First-principles data

compound & symmetry & system & method & remark & result & expt. \\
\hline
Ni4Cu2Be3Si3 & P21 & - & r²SCAN & - & crystal density 6.36 g cm⁻³; energy relative to competing phases 49 meV per atom; cohesive energy 4.66 eV per atom; total DOS at the Fermi energy 0.29 per eV per atom & - \\
InAl$_2$Sb$_3$ (indium aluminum antimonide) & Cmc2$_1$, no. 36 & - & r²SCAN & - & calculated E$_{gap}$ 1.01 eV & - \\
W$_{35}$C$_{37}$ (tungsten carbide) & P$\bar{6}$m2, no. 187 & (0001) face & r²SCAN & - & specific surface energy 2.73 J/m^2 & - \\
Rb2TlAsO3 & P213 & - & r²SCAN & - & G 12 GPa; Young's modulus (Y) 32 GPa & - \\
Al2W3N6 & P63/mcm & (0001) surface & r²SCAN & may be polar & specific surface energy 3.57 J/m^2 & - \\
AlVMoO$_7$ (aluminum vanadium molybdenum oxide) & P$\bar{1}$, no. 2 & - & r²SCAN & - & crystal density 3.57 g cm⁻³; energy relative to competing phases -2 meV per atom; cohesive energy 5.92 eV per atom & - \\
Li9Ti20N30 & C2 & (100) surface & the study of adsorption in HSE06 (starting from r²SCAN's structures) & - & E$_{ads}$(Cl) from HSE06 -2.69 eV & - \\
La$_4$O$_4$TeSe & P4/mmm, no. 123 & - & evGW0 from r²SCAN & - & lowest direct quasiparticle bandgap at the evGW₀ level 4.10 eV & - \\
Ba$_3$SiO (100) & Pnma, no. 62 & - & HSE06, as a correction to r²SCAN+rVV10 & - & ionization energy of the lowest-energy surface (HSE06) 1.65 eV; HSE06 electron affinity 1.05 eV & - \\
KSr$_2$Cr$_4$P$_4$ (potassium strontium chromium phosphide) & P4mm, no. 99 & - & r²SCAN+rVV10 & - & net magnetization 0.00 μB per atom & - \\
Ga2O3 & Ia-3 & - & r²SCAN & - & crystal density 6.26 g cm⁻³; energy relative to competing phases 34 meV per atom; cohesive energy 4.89 eV per atom & Ga2O3 (C2/m): cohesive energy 4.94 eV per atom (heats of formation); Ga2O3 (α, R-3c): density 6.44 g/cm³ (X-ray density) \\
Sc$_4$AsSe$_3$ & P$\bar{3}$m1, no. 164 & - & r²SCAN & - & cell volume per atom 20.5 Å³ per atom & - \\
intermetallic HfTi$_2$Ga & P$\bar{3}$m1, no. 164 & - & r²SCAN & - & bulk modulus 116 GPa & - \\
Mn9Fe11Ge12 & C2/m & - & r²SCAN & - & maximum local magnetic moment 3.50 μB; magnetisation μ$_{0M}$ 0.56 T; magnitude of the spin polarization at the Fermi level 19 %; ferromagnetic stabilization energy relative to the lowest competing magnetic order -25 meV per magnetic atom & - \\
Sr4SbTe2Br & I4/mmm & - & HSE & - & calculated E$_{gap}$ 1.71 eV & - \\
Lu$_4$HfGe$_3$O$_{14}$ & R$\bar{3}$m, no. 166 & - & r²SCAN & - & G 120 GPa; Young's modulus (Y) 304 GPa & - \\